Computed values

V2MoS8 [Cmm2]; r2SCAN+D3(BJ); d_max from S to its first coordination shell 2.382 angstrom